* amorphous InGaO_x (In/Ga = 1/5), O atom (bonded to 3 Ga at 1.83 to 2.04 Å) (the lower in coupling of 2 such), pristine, quenched model 3: DFT (r2SCAN) (remark: such values missed their lab check; a learned potential made the glass) ¹⁷O C_Q 5.50 MHz, electric field gradient asymmetry parameter 0.23